DFT results

compound, space group, system, theory, remark, principal ⁷Li hyperfine value (smallest in size) [MHz], principal ⁷Li hyperfine value (middle in size) [MHz], principal ⁷Li hyperfine value (largest in size) [MHz]
wurtzite GaN, P63mc, "Li on Ga's site next to O on N's site, charge 0, spin 1/2, about Cs symmetry, nucleus: Li with 2 N at 1.94 Å and 1 O at 2.01 Å, part of the defect, 2.43 Å from the atom with the most spin", DFT-HSE06, -, -1.10, -8.63, -8.90
aluminum nitride (AlN), -, "substitutional Li on the Al site neighboring the H interstitial (Li_Al–H_i), charge +1, spin 1, about Cs symmetry, nucleus: Li with 4 N at 1.90 to 2.16 Å, 1 H at 1.91 Å and 3 Al at 2.50 to 2.54 Å, part of the defect, 2.03 Å from the atom with the most spin", DFT-HSE06, the ground state is unsure, 7.76, 12.0, 17.2
zinc oxide (ZnO), -, "substitutional Li on the Zn site neighboring the O vacancy (LiZn–VO), charge 0, spin 1/2, about Cs symmetry, nucleus: Li with 3 O at 1.88 Å, part of the defect, 3.56 Å from the atom with the most spin", DFT-HSE06, this charge is never the stable one, 0.75, 0.76, 3.78